Calculated properties

[HSE06-D3(BJ)//r²SCAN+rVV10 with a ωB97M-V cluster correction] Ge(111) whose top-layer Ge atoms each carry one H, etch step (*Ge)GeH2F + H(g) → *Ge• + GeH3F(g) (H• breaking the last Ge-Ge back bond), in-plane supercell area: 1.25 nm2 (remark: r2SCAN+rVV10 missed its lab check on barriers; semilocal DFT tends to lower or remove radicals' barriers): barrier height measured from the adsorbed state = 0.27 eV, transition state energy with respect to the separated reactants = 0.31 eV, energy barrier of the back reaction from the adsorbed products = 1.55 eV, overall activation energy with desorption included, taken as the largest climb from any state to a later one = 0.31 eV
[r²SCAN+rVV10] clean GaN(10-10), reaction N2H4 → NHNH2* + H* (dissociative adsorption), 0.99 nm² simulation cell (remark: this method missed its lab check on barriers): ΔE‡ (from the adsorbed state) = 0.14 eV, E_TS relative to separated reactants = -2.01 eV, barrier for the reverse reaction = 0.61 eV
[HSE06-D3(BJ)//r²SCAN+rVV10] a-SiO2 (4.1 Si-CH3/nm²), etch step (*O)2Si(CH3)2 + H2O(g) → (*O)2Si(CH3)(OH) + CH4(g) (H2O replacing CH3), at the silicon atom that originally has 1.64 and 1.65 Å Si-O bonds and 1.84 and 1.85 Å Si-C bonds, losing the 1.85 Å bond, 1.45 nm² per cell (remark: r2SCAN+rVV10 missed its lab check on barriers; may include the release of crowding strain; one patch of a glass that a learned potential made; one site of one small amorphous model): barrier height ΔE‡ above the adsorbed pre-reaction complex = 2.37 eV
[RPBE//r²SCAN+rVV10] β-Si3N4(0001) with NH2 at 6.0 × 10¹⁴ cm⁻² and NH at 6.0 × 10¹⁴ cm⁻², reaction N-H* + GeF4 → N-GeF3* + HF (first ligand exchange), computational cell spanning 1.50 nm^2 (remark: r2SCAN+rVV10 missed its lab check on barriers): intrinsic activation energy (adsorbed state to transition state) = 0.85 eV, TS energy relative to isolated reactants = 0.39 eV, back-reaction barrier from the surface-bound products = 0.22 eV, effective barrier with desorption included (largest climb from any state to a later one along the reaction path) = 0.85 eV
[r²SCAN+rVV10] clean InN(10-10) surface, reaction NH3(g) → NH2* + H* (dissociative adsorption; NH2 goes to the In atom and H to the N atom) at two top atoms that face each other across a trough (bare In and bare N), 1.61 nm² simulation cell (remark: this method missed its lab check on barriers): ΔE‡ (from the adsorbed state) = 0.13 eV, E_TS relative to separated reactants = -1.35 eV, barrier for the reverse reaction = 0.32 eV
[PBE0-D3(BJ) on r²SCAN+rVV10 geometries] Zn2SiO4 with an amorphous structure, reaction Si-O + NH3 → Si-NH2 + H-O of one molecule with one Si-O bond, 3-bond average, typical sites (remark: barely checked against measurements; a learned potential made the glass; probably about 0.2 eV too low, to judge by coupled cluster on molecules; the search is unsure in glasses with a metal; at some sites the attacked bond doesn't fully break; includes the molecule's move from another atom, where it may react more easily; at some sites a higher saddle may lie on the way): E_act with respect to the molecule's most favorable state next to the bond = 1.58 eV
[HSE06-D3(BJ)//r²SCAN+rVV10 with a ωB97M-V cluster correction] Si(001)-2×1 with H termination, reaction Ga(CH3)3(g) + H* → Ga(CH3)2* + CH4(g) (exchange with a surface group; the two bonds swap partners) at a surface Ge atom next to Si, computational cell spanning 2.36 nm^2 (remark: not checked against measurements): intrinsic activation energy (adsorbed state to transition state) = 1.14 eV, TS energy relative to isolated reactants = 0.66 eV, back-reaction barrier from the surface-bound products = 1.97 eV, effective barrier with desorption included (largest climb from any state to a later one along the reaction path) = 1.14 eV
[r²SCAN+rVV10] clean GaAs(110) surface, etch step (*AsH)(*F)GaF2 → the surface without it + GaF3(g) (GaF3 leaving; once the site has reacted with 3 HF), lateral cell size: 1.35 nm² (remark: not checked against measurements; it's only for a move to another site; the saddle may be that of another motion): reaction barrier = 0.59 eV, energy barrier for the back reaction from the adsorbed product complex = 0.54 eV, effective barrier (largest energy rise from an earlier to a later state along the pathway, including desorption) = 2.01 eV
[r²SCAN on r²SCAN+rVV10 geometries] Ga2O3 with an amorphous structure, reaction Ga-O + NH3 → Ga-NH2 + H-O of one molecule with one Ga-O bond, at the bond with the lowest-energy activated complex found (remark: barely checked against measurements; a learned potential made the glass; probably about 0.2 eV too low, to judge by coupled cluster on molecules; the search is unsure in glasses with a metal; the attacked bond doesn't fully break): E_act with respect to the molecule's most favorable state next to the bond = 0.86 eV
[r²SCAN+rVV10] Si(100)-(2×1), with one H on each dimer atom, reaction Si-H* + SiH2(NHtBu)2 → Si-NHtBu* + SiH3(NHtBu) (ligand's swap with surface hydrogen), 1.18 nm² cell (remark: not checked against measurements): intrinsic activation energy (adsorbed state to transition state) = 1.45 eV, TS energy relative to isolated reactants = 0.88 eV, back-reaction barrier from the surface-bound products = 1.22 eV, effective barrier with desorption included (largest climb from any state to a later one along the reaction path) = 1.45 eV
[rev-vdW-DF2//r²SCAN+rVV10] clean Cu2O(111), etch step COF2(g) → COF (on 1 Cu and 1 O) + F (on 2 Cu), with the surface's Cu-Cu formed, and Cu-Cu, Cu-Cu, Cu-O and Cu-O parted (COF2 breaking its C-F bond), in-plane supercell area: 1.24 nm2 (remark: not checked against measurements; the path starts from an adduct; the reference surface relaxed to a lower form; the saddle covers only a later part of the step; the surface is metastable, as it has a lower form): barrier height measured from the adsorbed state = 0.20 eV, transition state energy with respect to the separated reactants = -0.38 eV, E_a,overall (largest rise from any state to a later one) = 0.20 eV
[RPBE//r²SCAN+rVV10] Ti(0001) with 3.4×10¹⁴ Cl/cm² on its terrace, etch step *TiCl3 + *Cl → TiCl4(g) (the Ti is an adatom, and takes Cl from the terrace), in-plane supercell area: 1.19 nm2 (remark: not checked against measurements; its electronic state is in doubt; r2SCAN+rVV10's magnetism here may be an artefact; the products lie above the transition state; the saddle covers only part of the step): energy barrier = 0.30 eV, overall activation energy with desorption included, taken as the largest climb from any state to a later one = 3.49 eV